Calculations on CuAu-type LiBi (+2.4% uniaxial strain parallel to [100]) with MACE-MPA-0 (machine-learned potential) yield an energy relative to the unstrained cell of 2.798 meV/atom and a uniaxial stress, positive in tension of 1.491 GPa.
Calculations on monoclinic ZrO2 (No. 14) (-1% uniaxial strain parallel to [001]) with rigid-ion Morse (force field) yield an energy relative to the unstrained cell of 0.654 meV/atom and a uniaxial stress, positive in tension of -1.897 GPa.
With EDIP (force field), we obtain for SiC (No. 156) (-1.5% (10-10) biaxial strain) an energy relative to the unstrained cell of 7.292 meV/atom and a mean in-plane stress, positive in tension of -7.630 GPa.
With PBEsol, we obtain for Nb4AsP3 (No. 5) (+1% (010) biaxial strain) an energy relative to the unstrained cell of 3.559 meV/atom and a mean in-plane stress, positive in tension of 3.724 GPa.
With SevenNet-0 (machine-learned potential), we obtain for SiCO4 (No. 3) (+3% (001) biaxial strain) an energy relative to the unstrained cell of 9.533 meV/atom and a mean in-plane stress, positive in tension of 4.971 GPa.
Calculations on an ultrathin sheet of Ge2SSe (in-plane uniaxial ε = +2%, ⊥ shortest lattice translation) with LDA yield an energy relative to the unstrained cell of 0.833 meV/atom and a uniaxial stress, positive in tension of 0.397 N/m.
With MACE-MPA-0 (machine-learned potential), we obtain for Al2PAs (No. 160) (+1% uniaxial strain parallel to [0001]) an energy relative to the unstrained cell of 0.912 meV/atom and a uniaxial stress, positive in tension of 1.335 GPa.
Calculations on RuPdGe2 (No. 31) ((100)-plane biaxial strain: +1.5%, cell clamped out of plane) with RPBE yield an energy relative to the unstrained cell of 7.870 meV/atom and a mean in-plane stress, positive in tension of 5.163 GPa.
With CHGNet 0.3.0 (machine-learned potential), we obtain for CoWP (No. 62) (+0.5% uniaxial strain parallel to [010]) (remark: doubtful: it relaxed to a cell whose proportions differ from the given one's by over 8%) an energy relative to the unstrained cell of 0.038 meV/atom and a uniaxial stress, positive in tension of 0.254 GPa.
Calculations on L10 NiFe (P4/mmm) (-2% biaxial strain in the (001) plane) with SevenNet-l3i5 (machine-learned potential) yield an energy relative to the unstrained cell of 6.582 meV/atom and a mean in-plane stress, positive in tension of -4.959 GPa.
Calculations on SiO2 (No. 180) (+1% uniaxial strain parallel to [1-100]) with PBE yield an energy relative to the unstrained cell of 0.533 meV/atom and a uniaxial stress, positive in tension of 1.253 GPa.
With PET-MAD-S 1.6 (machine-learned potential), we obtain for ZnIn2 (I4/mcm) (+2.4% uniaxial strain along [001]) an energy relative to the unstrained cell of 0.795 meV/atom and a uniaxial stress, positive in tension of 0.462 GPa.
Calculations on WTi3Si4 (No. 25) (-1.5% uniaxial strain parallel to [001]) with PBEsol yield an energy relative to the unstrained cell of 0.988 meV/atom and a uniaxial stress, positive in tension of -1.624 GPa.
Calculations on In2SbI (P63mc) (+2% biaxial strain in the (0001) plane, other dimensions held) with PBE+D3(BJ) yield an energy relative to the unstrained cell of 4.875 meV/atom and a mean in-plane stress, positive in tension of 0.938 GPa.
Calculations on cubic BaTiO3 (Pm-3m) (-0.75% biaxial strain in the (110) plane) with PBE yield an energy relative to the unstrained cell of 1.658 meV/atom and a mean in-plane stress, positive in tension of -2.793 GPa.
With PET-OMat-S (machine-learned potential), we obtain for SnGe2Si5 (No. 156) (+0.8% (0001) biaxial strain) an energy relative to the unstrained cell of 1.449 meV/atom and a mean in-plane stress, positive in tension of 1.234 GPa.
Calculations on Al2SeS (No. 187) ((0001)-plane biaxial strain: -3.6%, cell clamped out of plane) with PBE+D3(BJ) yield an energy relative to the unstrained cell of 26.26 meV/atom and a mean in-plane stress, positive in tension of -5.440 GPa.
With PET-MAD-S 1.6+D3(BJ) (machine-learned potential), we obtain for zinc blende CdTe (No. 216) (+2% (111) biaxial strain) an energy relative to the unstrained cell of 5.399 meV/atom and a mean in-plane stress, positive in tension of 1.280 GPa.
Calculations on Ba2ZrPbO6 (No. 225) (+1% (111) biaxial strain) with PBE yield an energy relative to the unstrained cell of 2.407 meV/atom and a mean in-plane stress, positive in tension of 2.371 GPa.
With SevenNet-0+D3(BJ) (machine-learned potential), we obtain for Ti3InN (No. 221) (+2.25% uniaxial strain parallel to [110]) an energy relative to the unstrained cell of 3.381 meV/atom and a uniaxial stress, positive in tension of 3.354 GPa.
Calculations on In3AlP4 (No. 8) (-2.4% [001] uniaxial strain, lateral dimensions fixed) with vdW-DF-cx yield an energy relative to the unstrained cell of 5.410 meV/atom and a uniaxial stress, positive in tension of -2.964 GPa.
Calculations on AlBN2 (Pmc21) (+2% uniaxial strain along [100]) with PBEsol yield an energy relative to the unstrained cell of 4.303 meV/atom and a uniaxial stress, positive in tension of 8.599 GPa.
Calculations on LaAlO3 (I4/mcm) (+3% shear strain between [110] and [001]) with MACE-MPA-0 (machine-learned potential) yield an energy relative to the unstrained cell of 2.434 meV/atom and a shear stress of 3.650 GPa.
With MACE-MPA-0 (machine-learned potential), we obtain for Na9Ga4 (No. 63) ((001)-plane biaxial strain: +3%, cell clamped out of plane) an energy relative to the unstrained cell of 5.610 meV/atom and a mean in-plane stress, positive in tension of 1.024 GPa.
Calculations on InGa3S4 (No. 156) (+3% [1-100] uniaxial strain, lateral dimensions fixed) with LDA yield an energy relative to the unstrained cell of 6.291 meV/atom and a uniaxial stress, positive in tension of 3.032 GPa.
Calculations on OsRuAl4 (C2/m) (+3.6% shear strain between [010] and [100]) with PET-MAD-S 1.6 (machine-learned potential) yield an energy relative to the unstrained cell of 8.851 meV/atom and a shear stress of 5.804 GPa.
Calculations on HfZr2CN2 (C2/m) (+1% biaxial strain in the (001) plane) with PET-OMat-S (machine-learned potential) yield an energy relative to the unstrained cell of 3.386 meV/atom and a mean in-plane stress, positive in tension of 4.393 GPa.
With r2SCAN, we obtain for Cd6Se5Te (No. 8) (+0.75% (010) biaxial strain) an energy relative to the unstrained cell of 0.599 meV/atom and a mean in-plane stress, positive in tension of 0.525 GPa.
With PBEsol, we obtain for Cd5STe4 (R3m) (+0.8% uniaxial strain along [11-20]) an energy relative to the unstrained cell of 0.209 meV/atom and a uniaxial stress, positive in tension of 0.322 GPa.
Calculations on MgZnO2 (Pmc21) (-0.8% uniaxial strain along [100]) with PBEsol yield an energy relative to the unstrained cell of 0.315 meV/atom and a uniaxial stress, positive in tension of -0.994 GPa.
With PET-OMAD-S (machine-learned potential), we obtain for In2AlP2Sb (No. 44) (+1.5% (100) biaxial strain) an energy relative to the unstrained cell of 4.172 meV/atom and a mean in-plane stress, positive in tension of 1.652 GPa.
With PBE+D3(BJ), we obtain for WMoSe3Te (No. 156) (-0.75% uniaxial strain parallel to [1-100]) an energy relative to the unstrained cell of 0.672 meV/atom and a uniaxial stress, positive in tension of -1.312 GPa.